Simulation summary

Na₃Ca₃AlSb₄ (P6₃mc, No. 186), bismuth at the calcium position, 1 in 12 | DFT (r2SCAN) (remark: doubtful: the result may have an error that comes from the set-up or the analysis) | average of the 14 shortest interatomic distances from the doping site: 3.695 Å
Ca₃ScAu₄ (P4/mmm, No. 123), gallium at the gold position (14-fold site), 1 in 16 | DFT (r2SCAN) | average of the 14 shortest interatomic distances from the doping site: 3.323 Å | per-atom volume change ΔV/V0: 0.222 %